trigonal NbLiO3, substitutional gadolinium on the niobium site (Gd_Nb) by DD-RSH-CAM (remark: a further charge may be stable) => most positive thermodynamically stable charge state 4 e, lowest value of q among the stable charge states -2 e
MgZn3Se4 (space group P-43m), Co on Zn's site, an ordered alloy by r2SCAN with HSE06 band edges (remark: a charge may not be stable; this method missed its lab check) => most positive thermodynamically stable charge state 1 e
zinc-blende CdS, substitutional iridium on the cadmium site (Ir_Cd) by r2SCAN with HSE06 band edges (remark: a charge may not be stable) => most positive thermodynamically stable charge state 3 e
sphalerite (ZnS), lithium interstitial defect (Li_i) by HSE06 (remark: a lower state may be missing; this method missed its lab check) => most positive thermodynamically stable charge state 1 e, lowest value of q among the stable charge states 0.00 e
GaAl3P4 (space group P-43m), K on Al's site, an ordered alloy by r2SCAN with HSE06 band edges => most positive thermodynamically stable charge state 1 e, lowest value of q among the stable charge states -2 e
BiSbTe3 (space group P2/m), Pd on Bi's site, an ordered alloy by HSE06 (remark: a further charge may be stable; this method missed its lab check) => most positive thermodynamically stable charge state 0.00 e
triclinic ordered GeSe0.25S0.75 (space group P-1), platinum interstitial defect (Pt_i), alloy with an ordered atomic arrangement by HSE06 (remark: a lower state may be missing; a further charge may be stable; this method missed its lab check) => most positive thermodynamically stable charge state 2 e, lowest value of q among the stable charge states 0.00 e
tetragonal ordered In0.5Al0.5P (space group P-4m2), substitutional ruthenium on the aluminum site (Ru_Al) by DD-RSH-CAM => most positive thermodynamically stable charge state 1 e